Calculated properties

Formula  Symmetry  Case  Functional  Remark  Result
CaMg2CdO4  Cmmm  +1.5% biaxial strain in the (001) plane  DFT-r2SCAN  -  mean electronic relative permittivity 3.720; long-wavelength refractive index (mean over directions) 1.929
wolframite-type ScNbO4  P2/c  uniaxially strained by +2% along [001], zero transverse strain  AK13  -  mean electronic relative permittivity 5.047; long-wavelength refractive index (mean over directions) 2.247
CdHfO3  R-3  using the MgHfO3 cell parameters  r2SCAN+D3(BJ)  -  mean electronic relative permittivity 4.314; long-wavelength refractive index (mean over directions) 2.077; birefringence (extraordinary less ordinary index) -0.102
Ga3AlP2As2  P3m1  -  DFT-PBEsol  doubtful  mean electronic relative permittivity 10.95; long-wavelength refractive index (mean over directions) 3.309